1. Ac4Ir2S (R-3m): r²SCAN+rVV10 volume-normalised absorption cross-section of a small spherical particle in water over 400–700 nm 17 μm²/μm³, volume-normalised absorption cross-section of a small spherical particle in water over 700–1350 nm 6.3 μm²/μm³
2. Ca<sub>2</sub>GaRh<sub>4</sub>Sn<sub>3</sub> (#115): r2SCAN volume-normalised absorption cross-section of a small spherical particle in water over 400–700 nm 26 μm²/μm³, volume-normalised absorption cross-section of a small spherical particle in water over 700–1350 nm 5.2 μm²/μm³
3. AgPd<sub>9</sub>Ti<sub>2</sub> (#123): r2SCAN volume-normalised absorption cross-section of a small spherical particle in water over 400–700 nm 9.4 μm²/μm³, volume-normalised absorption cross-section of a small spherical particle in water over 700–1350 nm 2.6 μm²/μm³
4. Sc2CuGa2 (C2/m): r2SCAN volume-normalised absorption cross-section of a small spherical particle in water over 400–700 nm 21 μm²/μm³, volume-normalised absorption cross-section of a small spherical particle in water over 700–1350 nm 6.0 μm²/μm³
5. RhPt3Zn4 (P4/mmm): r2SCAN volume-normalised absorption cross-section of a small spherical particle in water over 400–700 nm 18 μm²/μm³, volume-normalised absorption cross-section of a small spherical particle in water over 700–1350 nm 5.6 μm²/μm³
6. AlCuGa<sub>2</sub> (#11): r2SCAN volume-normalised absorption cross-section of a small spherical particle in water over 400–700 nm 6.6 μm²/μm³, volume-normalised absorption cross-section of a small spherical particle in water over 700–1350 nm 2.6 μm²/μm³
7. Dy<sub>2</sub>Ni<sub>2</sub>Sn (#127): r2SCAN volume-normalised absorption cross-section of a small spherical particle in water over 400–700 nm 16 μm²/μm³, volume-normalised absorption cross-section of a small spherical particle in water over 700–1350 nm 5.2 μm²/μm³
8. PuNi (Cmcm): r2SCAN volume-normalised absorption cross-section of a small spherical particle in water over 400–700 nm 13 μm²/μm³, volume-normalised absorption cross-section of a small spherical particle in water over 700–1350 nm 4.4 μm²/μm³
9. AgNiTe2 (R-3m): r2SCAN volume-normalised absorption cross-section of a small spherical particle in water over 400–700 nm 24 μm²/μm³, volume-normalised absorption cross-section of a small spherical particle in water over 700–1350 nm 5.7 μm²/μm³
10. BaGe (barium monogermanide) (#141): r2SCAN volume-normalised absorption cross-section of a small spherical particle in water over 400–700 nm 14 μm²/μm³, volume-normalised absorption cross-section of a small spherical particle in water over 700–1350 nm 5.9 μm²/μm³
11. Pt<sub>2</sub>Rh<sub>5</sub>W (#139): r2SCAN volume-normalised absorption cross-section of a small spherical particle in water over 400–700 nm 7.6 μm²/μm³, volume-normalised absorption cross-section of a small spherical particle in water over 700–1350 nm 2.0 μm²/μm³
12. Cu<sub>2</sub>Si (#189): r2SCAN volume-normalised absorption cross-section of a small spherical particle in water over 400–700 nm 12 μm²/μm³, volume-normalised absorption cross-section of a small spherical particle in water over 700–1350 nm 4.2 μm²/μm³